Calculated properties

At the LDA level, rock-salt MgO:Y with 4 Y substituting for Mg and 2 Mg vacancies, 16 formula units (lowest arrangement found, stress-free, space group C2, pseudocubic axes a ≤ b ≤ c) (remark: not checked against measurements; includes local shifts around the defects) shows a mean polar displacement Δ_Mg along a of 0.000 Å, an average Mg polar off-centering along b of 0.005 Å, an average polar shift of Mg in the c direction of 0.005 Å and an ionic dipole moment per unit volume from formal charges of 0.3 μC/cm2.